Within r2SCAN+U, Mg3V5O8 in C222 is found to have a formation energy per atom of -2.46 eV atom⁻¹.

Li4(PO4)F in I-4 was studied in r2SCAN, where its volumetric mass density equals 2.45 g/cm^3, its E_compound − E_competing phases equals 21 meV per atom and its cohesive energy E_c equals 4.88 eV atom⁻¹.

Within LDA, CsLa2CuSe6 in C2/c (compare: mixture) is found to have a LDA equilibrium volume of 27.64 Å^3/atom and a LDA formation energy of -1.304 eV atom⁻¹.

Within r2SCAN+rVV10, (H3O)2MnF6 in P321 is found to have a volume of 8.5 Å^3/atom.

Li2CaH4 in Cm was studied in r2SCAN, where its formation energy per atom equals -0.48 eV atom⁻¹.

Within r2SCAN+rVV10, NaGd3As2S2 in R-3m is found to have a volumetric mass density of 6.02 g/cm^3, an E_compound − E_competing phases of 90 meV per atom and a cohesive energy E_c of 5.13 eV atom⁻¹.

In the lab, Au (Fm-3m) shows a density of 19.3 g/cm³ (native gold) and a cohesive energy of 92 kcal/mol (298 K). gold was studied in r2SCAN, where its volumetric mass density equals 18.65 g/cm^3, its E_compound − E_competing phases equals 2 meV per atom, its cohesive energy E_c equals 3.42 eV atom⁻¹ and its DOS(E_F) equals 0.27 per eV per atom.

Ba2CrOsO6 in P63mc was studied in r2SCAN, where its formation energy per atom equals -2.41 eV atom⁻¹.

Mg5Ag in Amm2 was studied in r2SCAN, where its formation energy per atom equals -0.05 eV atom⁻¹.

LiCuFe2Se4 in Fmm2 was studied in r2SCAN, where its theoretical band gap equals 0.83 eV.

FeSi2O5(OH) in P-1 was studied in r2SCAN+U, where its volume equals 11.5 Å^3/atom.

Na2BeSi3O8 in P-4 was studied in a learned potential, on a structure that the potential relaxed and DFT didn't, where its MLIP-relaxed volume (no DFT relaxation) equals 12.12 Å^3/atom, its MLFF formation energy E_form of the MLFF-optimised structure without DFT re-optimisation equals -2.981 eV atom⁻¹ and its MLIP energy above competing phases (MLIP-relaxed structure, no DFT relaxation) equals 14 meV per atom.